First-principles data

r²SCAN+SOC gives tetragonal Ru5MnSc4 [P4/mmm] a MAE per unit volume of 0.30 MJ/m³ and a MCA energy of 0.30 meV per magnetic atom.